[transition-state theory on HSE06-D3(BJ)//r2SCAN+rVV10] Si(100)-(2×1) with one Si–NH₂ and one Si–H per dimer and all Si–NH₂ sites along the same edge of the row, reaction N-H* + MoO2Cl2 → N-MoO2Cl* + HCl, 1.18 nm² surface unit cell, gas-phase pressure of 10 Pa (remark: r2SCAN+rVV10 missed its lab check on sticking probabilities; the adsorbed by-product has given its proton to another atom): log10 of the site-normalized net reaction rate in s⁻¹ at 150 °C, with competing channels neglected = 4.2, log10 of the site-normalized net reaction rate in s⁻¹ at 250 °C, with competing channels neglected = 4.1, log10 of the site-normalized net reaction rate in s⁻¹ at 350 °C, with competing channels neglected = 3.9, log10 of the site-normalized net reaction rate in s⁻¹ at 450 °C, with competing channels neglected = 3.5
[transition-state theory on ωB97M-V//r2SCAN+rVV10] Si₀.₅Ge₀.₅(100)(2×1) at 1 ML H coverage (one H on each dimer atom), GeCl4 adsorbed, 1.22 nm² surface unit cell, gas-phase pressure of 10 Pa (remark: not checked against measurements; one random arrangement of the alloy): log10 of the equilibrium fractional coverage by the intact molecule at 250 °C, ignoring reactions = -8.2